Calculated properties

Formula	Space group	System	Method	Result
Ge5Si	P3m1	B substituting for Si, 1 in 4	PET-OMat-S (machine-learned potential)	substitution energy E_sub 0.95 eV
Al6As5P	P31m, No. 157	(10-10) face, film thickness 6.0 Å	r2SCAN+D3(BJ)-ATM	calculated minimum direct band gap 1.699 eV